First-principles data

Within r²SCAN, ZrMoN [P4/nmm] (+1% uniaxial strain along [110]) is found to have a resistivity at 300 K of 19.8 μΩ cm.

BaPdBi2 [Cmcm] was studied in HSE, where its energy of formation equals -0.81 eV per atom.

Mg₃S₄Sc [Cmmm] was studied in vdW-DF-C09, where its density of states within about 0.2 eV of the Fermi level equals 0.346 states/eV per atom.

Within PET-OMAD-S (machine-learned potential), AlB2-type titanium diboride is found to have an energy of formation of -1.13 eV per atom. When TiB2 (P6/mmm) is measured, the formation enthalpy is -70 kcal/mol (298 K).

AuZn [P213] was studied in HSE (remark: doubtful: the k-mesh, or the interpolation on it, may be too coarse), where its density of states within about 0.2 eV of the Fermi level equals 0.198 states/eV per atom.

ordered Ba₂.₅Ca₀.₅GaO [I4/mmm] was studied in r²SCAN (remark: doubtful: the cell and its end members may not have kept one structure), where its energy of mixing from Ca3GaO and Ba3GaO in the Pm-3m structure equals 22.67 meV/atom.

Within GGA-PBEsol, C₃Ge₂Si₃Sn₄ [P1] (remark: doubtful: it relaxed to a cell whose proportions differ from the given one's by over 8%) is found to have a density of states within about 0.4 eV of the Fermi level of 0.176 states/eV per atom, a shear modulus (Hill average) of 42.70 GPa, a Young's modulus (Hill average) of 109.4 GPa, a highest zone-centre vibration of the computed cell of 581.7 cm⁻¹, an energy of mixing from Ge2SiC and Sn2SiC in the R3m structure of 14.35 meV/atom and a Poisson's ratio (Hill average) of 0.282.

Within r2SCAN+D3(BJ), SnS₂ (tin disulfide) [Fd3̄m] is found to have a lowest optical phonon at the zone centre (negative if imaginary) of 63.14 cm⁻¹.

CF₅NS₂ [P1̄] (at 3 GPa) was studied in MACE-MPA-0+D3(BJ) (machine-learned potential), where its lowest optical phonon at the zone centre (negative if imaginary) equals 58.01 cm⁻¹.

Within r²SCAN, Ni₂Rh₃ [C2/m] is found to have a lattice constant a of 8.144 Å, a lattice constant b of 3.680 Å, a lattice constant c of 5.772 Å, a density of 11.33 g/cm³, a mean distance to the nearest neighbour of 2.560 Å and a β of the conventional cell of 133.7 °.

MgNbPt₂ [P4/mmm] was studied in LAK, where its energy of formation equals -0.80 eV per atom.

Within GGA-PBEsol, NaCN (sodium cyanide) [Cc] is found to have a highest zone-centre vibration of the computed cell of 2139 cm⁻¹.

Within HSE, AsCs₂F₆Rb [Fm3̄m] is found to have a lowest optical phonon at the zone centre (negative if imaginary) of -76.74 cm⁻¹.

SrAg2GaSi [I4mm] was studied in HSE (remark: without LO-TO splitting), where its top optical phonon equals 288 cm⁻¹.

ordered LaAs₀.₅Sb₀.₅ [P4/mmm] was studied in HSE, where its bulk modulus equals 62 GPa.

HfO₄Sn [P2₁/m] was studied in GGA-PBEsol, where its density equals 4.916 g/cm³, its mean distance to the nearest neighbour equals 1.973 Å, its lattice constant a equals 6.457 Å, its lattice constant b equals 4.000 Å, its lattice constant c equals 9.448 Å and its β of the conventional cell equals 90.01 °.